First-principles data

When Cr3Si-type V$_{3}$Ge is calculated with PBEsol+DMFT, the largest long-lived d-shell local moment in the paramagnetic state is 0.328 μ_B, the largest unscreened (instantaneous) d-shell local moment is 1.890 μ_B and the quasiparticle mass renormalization is 1.333. We ran PBEsol+DMFT on Ba2Cu3O5 (Cmmm) and found that its largest long-lived d-shell local moment in the paramagnetic state is 0.367 μ_B, its largest unscreened (instantaneous) d-shell local moment is 0.908 μ_B and its quasiparticle mass renormalization is 3.268. We ran PBEsol+DMFT on B20 manganese monosilicide and found that its largest long-lived d-shell local moment in the paramagnetic state is 0.659 μ_B, its largest unscreened (instantaneous) d-shell local moment is 1.956 μ_B and its quasiparticle mass renormalization is 1.813. We ran PBEsol+DMFT on copper aluminate (Fd$\bar{3}$m) (uniaxial [001] strain of +0.5%) and found that its largest long-lived d-shell local moment in the paramagnetic state is 0.946 μ_B and its largest unscreened (instantaneous) d-shell local moment is 0.975 μ_B. We ran PBEsol+DMFT on Co$_{2}$Ag$_{2}$Ir$_{3}$ (Cm) and found that its largest long-lived d-shell local moment in the paramagnetic state is 0.968 μ_B, its largest unscreened (instantaneous) d-shell local moment is 1.677 μ_B and its quasiparticle mass renormalization is 1.819. We ran PBEsol+DMFT on Ta$_{4}$Ni (I4/m) and found that its largest long-lived d-shell local moment in the paramagnetic state is 0.129 μ_B, its largest unscreened (instantaneous) d-shell local moment is 1.073 μ_B and its quasiparticle mass renormalization is 1.091. We ran PBEsol+DMFT on Cu6Pd2BiSb (P-6m2) and found that its largest long-lived d-shell local moment in the paramagnetic state is 0.007 μ_B, its largest unscreened (instantaneous) d-shell local moment is 0.594 μ_B and its quasiparticle mass renormalization is 1.008. We ran PBEsol+DMFT on C$_{4}$Cl$_{3}$CoO$_{4}$Ge (R3) and found that its largest long-lived d-shell local moment in the paramagnetic state is 0.000 μ_B and its largest unscreened (instantaneous) d-shell local moment is 1.280 μ_B. We ran PBEsol+DMFT on WNb$_{2}$S$_{6}$ (P$\bar{6}$m2) and found that its largest long-lived d-shell local moment in the paramagnetic state is 0.222 μ_B, its largest unscreened (instantaneous) d-shell local moment is 1.688 μ_B and its quasiparticle mass renormalization is 1.134. We ran PBEsol+DMFT on LaFeC$_{2}$ (Cc) and found that its largest long-lived d-shell local moment in the paramagnetic state is 0.892 μ_B, its largest unscreened (instantaneous) d-shell local moment is 1.939 μ_B and its quasiparticle mass renormalization is 2.082. When Mn6O (P-31m) is calculated with PBEsol+DMFT, the largest long-lived d-shell local moment in the paramagnetic state is 0.636 μ_B, the largest unscreened (instantaneous) d-shell local moment is 2.175 μ_B and the quasiparticle mass renormalization is 1.834. We ran PBEsol+DMFT on MoGa (Pm$\bar{3}$m) and found that its largest long-lived d-shell local moment in the paramagnetic state is 0.247 μ_B, its largest unscreened (instantaneous) d-shell local moment is 1.822 μ_B and its quasiparticle mass renormalization is 1.199.